YMn2PN [Cmcm], La substituting for Y, 1 in 6 | r²SCAN (remark: doubtful: it relaxed to a cell whose proportions differ from the given one's by over 8%) | average DOS within approximately ±0.4 eV of the Fermi level: 0.454 states/eV per atom | spin polarization ratio near the Fermi energy: 8.91 % | cell spin magnetic moment: 31.67 μB | maximum local spin moment: 2.510 μB
trigonal Ti₃TaAl₂N₂ [P3m1], O-for-N substitution (next to 3 Ta and 3 Ti), 1/8 substitution | r2SCAN+D3(BJ) | ΔE_sub: -0.66 eV
monoclinic CoNi₅ [P2/m], (001)-oriented surface, 12.0 Å thick layer | vdW-DF-cx | calculated band gap: 0.00 eV
triclinic Hf₂Zr₂S₃Se₅ [P1], neutral S vacancy (site 2 of 3), supercell of 48 atoms | rVV10 (remark: doubtful: the moment doesn't fit the electron count, so bands are partly filled on this k-mesh) | cell spin magnetic moment: 1.054 μB | maximum local spin moment: 0.189 μB
TaRu5 [P-62m], (10-10) surface, 4.1 Å film | r²SCAN | average DOS within approximately ±0.2 eV of the Fermi level: 1.177 states/eV per atom
tetragonal CdIn₂GeN₄ [I4̄2m] | MACE-MPA-0+D3(BJ) (machine-learned potential) | elastic stiffness constant C44: 71.83 GPa | Poisson's ratio (Voigt–Reuss–Hill average): 0.340 | longitudinal acoustic velocity (polycrystalline average): 5.330 km/s | polycrystalline shear wave velocity: 2.628 km/s | elastic Debye temperature θ_D: 360.8 K
Ti2FeIr [Fm-3m], (110) surface, 8.5 Å film | GGA-PBEsol | workfunction: 4.51 eV
rhombohedral In₃GaAsSb₃ [R3m], (112̄0)-oriented surface, 4.5 Å thick layer | HSE | calculated band gap: 1.71 eV
hexagonal La₃Y₂Sn₃ [P6₃/mcm], neutral La-on-Y antisite, supercell of 32 atoms | GGA-PBEsol | average DOS within approximately ±0.4 eV of the Fermi level: 1.028 states/eV per atom
triclinic Rb₂AgAsS₄ [P1̄], Se-for-S substitution (site 3 of 4), 1/16 substitution | HSE | calculated largest E_g near the Fermi energy: 2.597 eV | calculated energy of the lowest unoccupied state relative to the highest occupied state: 2.597 eV
monoclinic AgGaSe₂ [C2/m] | GGA-PBEsol | a-axis lattice constant: 6.533 Å | length of lattice vector b: 3.765 Å | cell parameter along the c axis: 6.745 Å | ρ_calc: 7.101 g/cm³ | mean NN distance: 2.663 Å | average distance from Ga to its 6 nearest neighbors: 2.629 Å [experimental value: AgGaSe2 (chalcopyrite, I-42d): density 5.84 g/cm³ (X-ray)]
tetragonal ThNAt [P4/nmm], nanosheet, 1-layer-thick film | r2SCAN+rVV10 (remark: doubtful: it includes the strain energy of another functional's geometry) | E_form: -2.05 eV/atom
tetragonal CaRhSi [P4/nmm], (100)-oriented surface, 10.2 Å thick layer | GGA-PBEsol | mean NN distance: 2.534 Å | slab thickness between the outermost nuclei: 8.836 Å | closest atom–atom distance: 2.318 Å
Rb2GeBr2I2 [I4/mmm], (100) surface, 13.6 Å film | GGA-PBEsol | E_vac − E_VBM: 4.95 eV
tetragonal Cs₃TlCd₂Ti₂O₈ [P4̄] | BEEF-vdW | volume per atom: 21.1 Å³/atom
orthorhombic Zr₂PdSi₂ [Immm], (100)-oriented surface, 7.6 Å thick layer | GGA-PBEsol | γ_surf: 2.34 J/m²
tetragonal CrNi₅Zn₄ [P4/mmm] | GGA-PBEsol (remark: without LO-TO splitting) | highest optical phonon frequency at Γ: 293 1/cm
cubic Zr₄Co₇Ge₆ [Im3̄m], In-for-Zr substitution, 1/8 substitution | r²SCAN | ΔE_sub: 2.86 eV
Ti3C2Si [P63/mmc], S substituting for C, 1 in 16 | r²SCAN | ΔE_sub: 0.39 eV
TaRhNiCu [I-4m2], (100) surface, 3.8 Å film | SevenNet-l3i5 (machine-learned potential) | γ_surf: 1.75 J/m²
tetragonal Cd₂HgSSe₂ [I4̄m2] | PET-MAD-S 1.6 (machine-learned potential) | elastic stiffness constant C44: 22.50 GPa | Poisson's ratio (Voigt–Reuss–Hill average): 0.369 | longitudinal acoustic velocity (polycrystalline average): 3.421 km/s | polycrystalline shear wave velocity: 1.558 km/s | elastic Debye temperature θ_D: 172.3 K
rhombohedral TiSn₃S₇Se [R3m], neutral S vacancy (site 1 of 3), supercell of 24 atoms | r²SCAN | mean radial shift ⟨Δr⟩ of the defect's first neighbours (negative if inward): 0.155 Å | maximum atomic displacement in the host lattice: 0.502 Å
orthorhombic UTcC₂ [Pnma], (001)-oriented surface, 11.0 Å thick layer | HSE | calculated band gap: 0.00 eV
RhPt3Al4 [R3], neutral Rh-on-Pt antisite, 32-atom cell | r²SCAN | average DOS within approximately ±0.4 eV of the Fermi level: 0.416 states/eV per atom
Cr2Pt6B [Fm-3m], (111) surface, 13.8 Å film | MACE-MPA-0 (machine-learned potential) | γ_surf: 1.42 J/m²
monoclinic Ca₂ScAgTe₄ [P2/m] | r²SCAN | calculated largest E_g near the Fermi energy: 0.430 eV | calculated energy of the lowest unoccupied state relative to the highest occupied state: 0.430 eV
YAlO3 [Pnma] | r2SCANh | calculated largest E_g near the Fermi energy: 7.243 eV | calculated energy of the lowest unoccupied state relative to the highest occupied state: 7.243 eV
hexagonal SrCuAs [P6₃/mmc], Pd-for-Cu substitution, 1/8 substitution | r2SCAN+rVV10 | ΔE_sub: -0.51 eV
hexagonal YPt₂Al₃ [P6/mmm] | HISS | average DOS within approximately ±0.4 eV of the Fermi level: 0.296 states/eV per atom
trigonal Hf₂ZrTaFe₈ [P3m1], neutral Hf vacancy (next to 12 Fe, 3 Hf and 1 Ta), supercell of 36 atoms | GGA-PBEsol | average DOS within approximately ±0.4 eV of the Fermi level: 1.082 states/eV per atom | spin polarization ratio near the Fermi energy: -5.57 % | cell spin magnetic moment: 30.08 μB | maximum local spin moment: 1.655 μB
orthorhombic CaMg₂Ir [Cmcm], (110)-oriented surface, 11.7 Å thick layer | r2SCAN+SOC (remark: doubtful) | average DOS within approximately ±0.2 eV of the Fermi level: 0.521 states/eV per atom
Sc6MnAs2 [P-62m], (10-10) surface, 6.2 Å film | GGA-PBEsol | average DOS within approximately ±0.2 eV of the Fermi level: 1.185 states/eV per atom